Calculated properties

formula  system  theory  remark  trap energy ET − Ev in In0.5Ga0.5As band-edge reference, vertical transition 0 → +1 [eV]  reorganisation energy released in charge state +1 after vertical charge transition from 0 [eV]  mass-weighted distortion ΔQ (+1/0) [amu^½ Å]
interstitial H near the interface of Al2O3 on As-terminated In0.5Ga0.5As(001)  1.6 Å into the In0.5Ga0.5As from interface 2, the lower As-terminated (001) face of In0.5Ga0.5As against Al2O3, bonded to 1 As at charge +1, bonded to 1 As at charge -1  HSE06  one site in one model; one charge is only metastable; this method missed its lab check; includes rebonding  -0.06  0.69  10.0